According to r²SCAN, TiVGe (I4/mmm) has a Ti-site V_zz of -2.73 ×10²¹ V/m², a titanium electric field gradient (EFG) asymmetry parameter of 0.00, a magnitude of the Ti quadrupole coupling constant of 16.3 MHz, a highest pure quadrupole resonance frequency of titanium of 3.49 MHz, a V-site V_zz of -1.42 ×10²¹ V/m² and a vanadium electric field gradient (EFG) asymmetry parameter of 0.06.
According to r2SCAN+U, KPbNpCl6 (P-31c) has a Cl-site V_zz of -4.61 ×10²¹ V/m², a chlorine electric field gradient (EFG) asymmetry parameter of 0.63, a magnitude of the Cl quadrupole coupling constant of 9.12 MHz and a highest pure quadrupole resonance frequency of chlorine of 4.85 MHz.
At the r²SCAN level, Zr5Ru6Sb (Immm) shows a Sb-site V_zz of 2.75 ×10²¹ V/m², an antimony electric field gradient (EFG) asymmetry parameter of 0.34, a magnitude of the Sb quadrupole coupling constant of 36.1 MHz and a highest pure quadrupole resonance frequency of antimony of 10.6 MHz.
At the r²SCAN level, YCo2RuC (P4/mmm) shows a Ru-site V_zz of -7.62 ×10²¹ V/m², a ruthenium electric field gradient (EFG) asymmetry parameter of 0.00, a magnitude of the Ru quadrupole coupling constant of 84.7 MHz, a highest pure quadrupole resonance frequency of ruthenium of 25.4 MHz, a C-site V_zz of -0.54 ×10²¹ V/m² and a carbon electric field gradient (EFG) asymmetry parameter of 0.00.
At the r2SCAN+rVV10 level, Ag2FeSnSe4 (Pmn2_1) shows an Ag-site V_zz of -3.80 ×10²¹ V/m², a silver electric field gradient (EFG) asymmetry parameter of 0.17, a Fe-site V_zz of -12.3 ×10²¹ V/m², an iron electric field gradient (EFG) asymmetry parameter of 0.30, a Sn-site V_zz of 1.81 ×10²¹ V/m² and a tin electric field gradient (EFG) asymmetry parameter of 0.45.
According to r²SCAN, BaSnB12 (Fm-3m) has a Ba-site V_zz of 0.00 ×10²¹ V/m², a Sn-site V_zz of 0.00 ×10²¹ V/m², a B-site V_zz of -1.13 ×10²¹ V/m², a boron electric field gradient (EFG) asymmetry parameter of 0.10, a magnitude of the B quadrupole coupling constant of 1.11 MHz and a highest pure quadrupole resonance frequency of boron of 0.554 MHz.
At the r²SCAN level, Y8RhGa2 (C2/m) shows a Rh-site V_zz of -2.38 ×10²¹ V/m², a rhodium electric field gradient (EFG) asymmetry parameter of 0.68, a Ga-site V_zz of 3.77 ×10²¹ V/m², a gallium electric field gradient (EFG) asymmetry parameter of 0.13, a magnitude of the Ga quadrupole coupling constant of 15.6 MHz and a highest pure quadrupole resonance frequency of gallium of 7.82 MHz.
According to r2SCAN+rVV10, Rb2HgZn2Br6 (P-1) has a Rb-site V_zz of 1.70 ×10²¹ V/m², a rubidium electric field gradient (EFG) asymmetry parameter of 0.49, a magnitude of the Rb quadrupole coupling constant of 5.48 MHz, a highest pure quadrupole resonance frequency of rubidium of 2.85 MHz, a Zn-site V_zz of -5.40 ×10²¹ V/m² and a zinc electric field gradient (EFG) asymmetry parameter of 0.78.